compound & case & theory & mean barium–phosphoryl oxygen bond length [Å] & mean barium–oxygen distance for inner-sphere water ligands [Å] & total number of HBs donated to the outer solvating waters & number of H-bonds accepted by the solute from the outer waters \\
\hline
[Ba(H₂PO₄)(H₂O)₇]⁺ cation in water & dodecahedral, singlet, ligand bound by 1 phosphoryl O, protonated at phosphoryl O ×2; ligand, in any protonation state: phosphate & B3LYP-D4/C-PCM with 12 explicit outer waters & 2.706 & 2.874 & 12 & 7 \\